Calculated properties

Calculations on SiGe (F-43m) with P on 1.56% of the Si sites (3.7×10²⁰ cm⁻³) (ordered alloy, periodic array of neutral dopants, at the undoped r2SCAN lattice, no spin-orbit coupling) with HSE06 on r²SCAN geometries (remark: this method missed its lab check) yield a calculated change in the band gap (undoped host with as many electrons in jellium) of -0.015 eV, an optical effective mass (undoped host with as many electrons in jellium) of 0.324 m_e and a unscreened plasma energy (undoped host with as many electrons in jellium) of 1.25 eV.